DFT results

| compound | system | theory | remark | result |
|---|---|---|---|---|
| hydroxylated monoclinic HfO2 (-111) facet with 2.3 terminal OH and 2.3 μ-OH groups per nm² | Si atom (bonded to 4 F, and to 2 O of the surface) of intact adsorbed SiF4, coverage 0.76 × 10¹⁴ cm⁻² | r2SCAN ΔSCF on r2SCAN+rVV10 geometries | not checked against measurements | core-level Si 2p3/2 binding-energy shift (relative to Si bonded to 4 F in gaseous SiF4) -3.43 eV; initial-state part of the Si 2p3/2 shift (relative to Si bonded to 4 F in gaseous SiF4) -1.16 eV; final-state (screening) part of the Si 2p3/2 shift (relative to Si bonded to 4 F in gaseous SiF4) -2.27 eV |
| bare α-Al2O3(0001) | Si atom (bonded to 3 H and N) of intact adsorbed SiH3(NiPr2), coverage 0.73 per nm² | HSE06 ΔSCF on r2SCAN+rVV10 geometries | not checked against measurements; at best metastable, as a reacted form is lower | core-level Si 2p3/2 binding-energy shift (relative to Si bonded to 3 H and N in gaseous SiH3(NiPr2)) -0.01 eV |
| a-SiO2 (4.1 OH/nm²) | Si atom (in C4H10OSi; bonded to O and C, and to 2 O of the surface) of the adsorbed product of the step O-H* + O-Si(nPr)(OMe)2* → (O)2Si(nPr)(OMe)* + MeOH (earlier: Si(nPr)(OMe)3 binds at O-H and loses OMe as MeOH), coverage 0.69 × 10¹⁴ cm⁻² | r2SCAN ΔSCF on r2SCAN+rVV10 geometries | not checked against measurements; one small patch, and a learned potential made the glass; the surface is metastable, as it has a lower form; the product may have lower forms | core-level Si 2p3/2 binding-energy shift (relative to Si bonded to 3 O and C in gaseous Si(nPr)(OMe)3) 1.01 eV; initial-state part of the Si 2p3/2 shift (relative to Si bonded to 3 O and C in gaseous Si(nPr)(OMe)3) 1.64 eV; final-state (screening) part of the Si 2p3/2 shift (relative to Si bonded to 3 O and C in gaseous Si(nPr)(OMe)3) -0.63 eV |
| Ru(0001) with a quarter monolayer of atomic oxygen adsorbed at hcp hollows in a (2×2) arrangement | Si atom (bonded to 3 H and N; Si-N 1.74 Å; one of 2 alike) of intact adsorbed trisilylamine, coverage 0.99 × 10¹⁴ cm⁻² | PBEsol ΔSCF on r2SCAN+rVV10 geometries | not checked against measurements; at best metastable, as a reacted form is lower | core-level Si 2p3/2 binding-energy shift (relative to Si bonded to 3 H and N in gaseous SiH3(NSi2H6), after adding the adsorbate-free surface's work function) -0.81 eV |
| bare Si(100) slab with p(2×2) dimer buckling | Si atom (in ClH2Si; bonded to 2 H and Cl, and to Si of the surface) of reacted SiH2Cl2 (split into ClH2Si (on Si) and Cl (on Si)), coverage 0.85 × 10¹⁴ cm⁻² | HSE06 ΔSCF on r2SCAN+rVV10 geometries | not checked against measurements; other products may be lower | core-level Si 2p3/2 binding-energy shift (relative to Si bonded to 2 H and 2 Cl in gaseous SiH2Cl2) -2.83 eV |
| bare Cu(111) | Si atom (in C6H16NSi; bonded to 2 H and N, and to 3 Cu of the surface) of reacted SiH3(NiPr2) (split into C6H16NSi (on Cu) and H (on Cu)), coverage 1.14 per nm² | PBEsol ΔSCF on r2SCAN+rVV10 geometries | not checked against measurements; other products may be lower | core-level Si 2p3/2 binding-energy shift (relative to Si bonded to 3 H and N in gaseous SiH3(NiPr2), after adding the adsorbate-free surface's work function) -1.39 eV |
| bare (110) face of GaAs | Si atom (in C3H9Si; bonded to 3 C, and to As of the surface) of the adsorbed product of the step SiMe3(NMe2) → SiMe3* + NMe2*, coverage 0.74 × 10¹⁴ cm⁻² | PBEsol ΔSCF on r2SCAN+rVV10 geometries | not checked against measurements; the product may have lower forms | core-level Si 2p3/2 binding-energy shift (relative to Si bonded to N and 3 C in gaseous SiMe3(NMe2)) -0.71 eV |
| non-crystalline Si3N4 functionalized with NH2 at 4.3 groups/nm² and NH at 4.3 groups/nm² | Si atom (in C3H9Si; bonded to 3 C, and to N of the surface) of the adsorbed product of the step N-H* + SiMe3(NMe2) → N-SiMe3* + HNMe2, coverage 0.86 × 10¹⁴ cm⁻² | PBEsol ΔSCF on r2SCAN+rVV10 geometries | not checked against measurements; one small patch, and a learned potential made the glass; the surface is metastable, as it has a lower form; the product may have lower forms | core-level Si 2p3/2 binding-energy shift (relative to Si bonded to N and 3 C in gaseous SiMe3(NMe2)) -1.40 eV |
| clean, distorted cubic TaN(100) surface | Si atom (bonded to N and 3 C; one of 2 alike) of intact adsorbed SiMe3(NHSiMe3), coverage 0.65 × 10¹⁴ cm⁻² | RPBE ΔSCF on r2SCAN+rVV10 geometries | not checked against measurements; the thin slab distorts; the surface is metastable, as it has a lower form; the slab is probably too thin, so it may be 0.4 eV off; at best metastable, as a reacted form is lower; the hole is probably overscreened in this small cell | core-level Si 2p3/2 binding-energy shift (relative to Si bonded to N and 3 C in gaseous SiMe3(NHSiMe3), after adding the adsorbate-free surface's work function) -0.22 eV |
| bare (110) face of RuAl | Si atom (bonded to 4 C) of intact adsorbed SiMe4, coverage 1.00 × 10¹⁴ cm⁻² | RPBE ΔSCF on r2SCAN+rVV10 geometries | not checked against measurements; the hole is probably overscreened in this small cell | core-level Si 2p3/2 binding-energy shift (relative to Si bonded to 4 C in gaseous SiMe4, after adding the adsorbate-free surface's work function) -0.73 eV |
| bare (0001)-oriented cobalt surface | Si atom (in Cl2Si; bonded to 2 Cl, and to 2 Co of the surface) of reacted SiCl4 (split into Cl2Si (on Co) and 2 × Cl (on Co)), coverage 1.19 × 10¹⁴ cm⁻² | PBEsol ΔSCF on r2SCAN+rVV10 geometries | not checked against measurements; other products may be lower | core-level Si 2p3/2 binding-energy shift (relative to Si bonded to 4 Cl in gaseous SiCl4, after adding the adsorbate-free surface's work function) -4.34 eV |
| bare C54-phase TiSi2(001) | Si atom (in Cl2HSi; bonded to H and 2 Cl, and to Si of the surface) of reacted SiHCl3 (split into Cl2HSi (on Si and Ti) and Cl (on Ti)), coverage 0.64 × 10¹⁴ cm⁻² | r2SCAN ΔSCF on r2SCAN+rVV10 geometries | not checked against measurements; the thin slab distorts; the surface is metastable, as it has a lower form; other products may be lower | core-level Si 2p3/2 binding-energy shift (relative to Si bonded to H and 3 Cl in gaseous SiHCl3, after adding the adsorbate-free surface's work function) -4.09 eV; initial-state part of the Si 2p3/2 shift (relative to Si bonded to H and 3 Cl in gaseous SiHCl3, after adding the adsorbate-free surface's work function) -1.16 eV; final-state (screening) part of the Si 2p3/2 shift (relative to Si bonded to H and 3 Cl in gaseous SiHCl3, after adding the adsorbate-free surface's work function) -2.93 eV |
| bare (10-10) face of GaN | Si atom (in C4H12NSi; bonded to 2 C and N, and to N of the surface) of reacted SiMe3(NMe2) (split into C4H12NSi (on Ga and N) and CH3 (on Ga)), coverage 1.01 × 10¹⁴ cm⁻² | PBEsol ΔSCF on r2SCAN+rVV10 geometries | not checked against measurements; other products may be lower | core-level Si 2p3/2 binding-energy shift (relative to Si bonded to N and 3 C in gaseous SiMe3(NMe2)) 0.51 eV |
| bare CoSi2(111), ending in a Si-Co-Si trilayer | Si atom (in C2H8NSi; bonded to 2 H and N, and to Co of the surface) of reacted SiH3(NMe2) (split into C2H8NSi (on Co and Si) and H (on Co and Si)), coverage 0.91 per nm² | r2SCAN ΔSCF on r2SCAN+rVV10 geometries | not checked against measurements; other products may be lower | core-level Si 2p3/2 binding-energy shift (relative to Si bonded to 3 H and N in gaseous SiH3(NMe2), after adding the adsorbate-free surface's work function) -1.26 eV; initial-state part of the Si 2p3/2 shift (relative to Si bonded to 3 H and N in gaseous SiH3(NMe2), after adding the adsorbate-free surface's work function) 1.69 eV; final-state (screening) part of the Si 2p3/2 shift (relative to Si bonded to 3 H and N in gaseous SiH3(NMe2), after adding the adsorbate-free surface's work function) -2.95 eV |
| bare amorphous InGaZnO4 substrate | Si atom (bonded to 3 H and N, and to O of the surface) of intact adsorbed SiH3(NMe2), coverage 0.86 × 10¹⁴ cm⁻² | PBEsol ΔSCF on r2SCAN+rVV10 geometries | not checked against measurements; one small patch, and a learned potential made the glass; at best metastable, as a reacted form is lower | core-level Si 2p3/2 binding-energy shift (relative to Si bonded to 3 H and N in gaseous SiH3(NMe2)) -0.10 eV |
| bare (110)-oriented tungsten surface | Si atom (bonded to N and 3 C; one of 2 alike) of intact adsorbed SiMe3(NHSiMe3), coverage 0.88 × 10¹⁴ cm⁻² | PBEsol ΔSCF on r2SCAN+rVV10 geometries | not checked against measurements; at best metastable, as a reacted form is lower | core-level Si 2p3/2 binding-energy shift (relative to Si bonded to N and 3 C in gaseous SiMe3(NHSiMe3), after adding the adsorbate-free surface's work function) 0.12 eV |
| bare Mo(110) | Si atom (bonded to 4 F) of intact adsorbed SiF4, coverage 0.89 per nm² | RPBE ΔSCF on r2SCAN+rVV10 geometries | not checked against measurements; at best metastable, as a reacted form is lower | core-level Si 2p3/2 binding-energy shift (relative to Si bonded to 4 F in gaseous SiF4, after adding the adsorbate-free surface's work function) -4.79 eV |
| bare (10-10) face of AlN | Si atom (bonded to 2 N and 2 C) of intact adsorbed SiMe2(NMe2)2, coverage 1.08 × 10¹⁴ cm⁻² | PBEsol ΔSCF on r2SCAN+rVV10 geometries | not checked against measurements; at best metastable, as a reacted form is lower | core-level Si 2p3/2 binding-energy shift (relative to Si bonded to 2 N and 2 C in gaseous SiMe2(NMe2)2) 1.51 eV |
| bare (110) face of NiAl | Si atom (bonded to H and N, and to 2 Ni of the surface) of intact adsorbed SiH3(NMe2), coverage 1.08 × 10¹⁴ cm⁻² | RPBE ΔSCF on r2SCAN+rVV10 geometries | not checked against measurements | core-level Si 2p3/2 binding-energy shift (relative to Si bonded to 3 H and N in gaseous SiH3(NMe2), after adding the adsorbate-free surface's work function) -1.35 eV |